First-principles data

## NH4BeF3 (space group P21/c)
r²SCAN+rVV10 results
spontaneous polarization P_s: 0.0 μC/cm2

## monoclinic Y8Rh5C12 (space group C2/m)
DFT (r2SCAN) results
average volume per atom: 14.6 Å³ per atom